First-principles data

Within r2SCAN ΔSCF on r2SCAN+rVV10 geometries, a C atom (in C12H14Hf; bonded to 3 H and C; one of 2 alike) of the adsorbed product of the step O-Hf(MeCp)2(OMe)* + H → O-Hf(MeCp)2* + MeOH (earlier: Hf(MeCp)2Me(OMe) binds at O-H and loses Me as CH4) on α-cristobalite SiO2(101) with 4.9 single silanols per nm² (coverage 0.61 per nm²) (remark: its lab check passed, but had no case like this; the product may have lower forms) is found to have an E_B(C 1s) (adsorbate-free surface E_vac = 0, calibrated to one experimental line) of 290.20 eV.
An O atom (bonded to 1 In, 1 Ga and 1 Zn; 3.37 Å from the defect) at an O vacancy (charge 0; the missing O was bonded to 1 In and 3 Zn; nearest metals Zn at 1.8 Å, In at 1.9 Å, Zn at 2.3 Å and Zn at 2.7 Å) in low-density amorphous InGaZnO4 (5.24 g/cm³) was studied in LAK on r2SCAN geometries (remark: such values missed their lab check; a learned potential made the glass), where its oxygen-17 quadrupolar coupling C_Q equals 4.95 MHz.
Within harmonic transition-state theory on optB88-vdW//rev-vdW-DF2, the elementary step C2* → 2C* on CoAl(110) terminated by both Al and Co (remark: the same calculation in rev-vdW-DF2 missed its lab check on barriers; the program warned about an electronic state; the saddle has no imaginary mode on a rigid slab; the surface itself rearranges) is found to have a log10 of the rate constant of the forward reaction in s⁻¹ at 200 °C of -0.5, a log10 of the rate constant of the forward reaction in s⁻¹ at 300 °C of 1.8 and a log10 of the rate constant of the forward reaction in s⁻¹ at 400 °C of 3.5.
Within r2SCAN+rVV10, one Ni atom on free-standing graphene with a six-atom hole (one ring) whose 6 rim atoms are replaced by O (remark: not checked against measurements; the saddle is unconfirmed; assumes that the spin changes freely) is found to have an E_b for penetration through the sheet, from the landing site of 1.03 eV and a penetration barrier through the sheet from the most stable site of 1.12 eV.
The etch step *RuBr + *Br → RuBr2(g) (the Ru is an adatom, and takes Br from the terrace) on Ru(0001) with 1.0 Br/nm² on the terrace (1.01 nm² slab cell) was studied in r2SCAN+rVV10 (remark: not checked against measurements; the open-shell product is less sure), where its ΔE_rxn (to separated products) equals 5.32 eV and its desorption energy of the volatile product equals 5.34 eV.
layered hexagonal AlN alloyed with Ca and Hf (16.7% and 16.7% of the cation sublattice, respectively), flat layers imposed (zero stress, one Al32Ca8Hf8N48 special quasirandom structure (SQS)) was studied in HSE06 on r2SCAN+rVV10 geometries (remark: not checked against measurements), where its valence band offset relative to the wurtzite phase (anion-aligned) equals 0.39 eV and its CBO with respect to the wurtzite phase (anion-aligned, positive if higher than in wurtzite) equals -0.52 eV.
gaseous CH2=CF (name: 1-fluorovinyl radical) was studied in binary-encounter-Bethe (BEB) theory on Hartree-Fock orbitals with an ωB97M-V threshold (remark: not checked against measurements; its ionization threshold is unsure), where its σ_ion (total, electron impact, 100 eV) equals 4.95 Å², its σ_ion (total, electron impact, 200 eV) equals 4.20 Å², its σ_ion (total, electron impact, 500 eV) equals 2.60 Å² and its σ_ion (total, electron impact, 1000 eV) equals 1.61 Å².
Within rev-vdW-DF2, NH2 adsorbed on IrSi(011) with Si termination (axes b < a < c) (slab cell with a surface area of 1.57 nm²) (remark: not checked against measurements; the surface itself rearranges; at best metastable in rev-vdW-DF2) is found to have an average formation energy per adsorbate at a coverage of 15.3 nm⁻², relative to gas-phase NH3 and H2 of 0.25 eV.